DFT results

Compound  Space group  Case  Theory  Remark  ΔHf [eV/atom]
Ta3CrTe7Se  -  sheet  MACE-MPA-0 (machine-learned potential)  -  -0.4
tetragonal Ni12Ge2AlSi  I4/mmm, #139  -  LDA  doubtful: it includes the strain energy of another functional's geometry  -0.4
tetragonal GeSi9  I-4m2, #119  -  SevenNet-l3i5 (machine-learned potential)  -  0.0
Pb4Te3Se  -  sheet  PBE  -  -0.4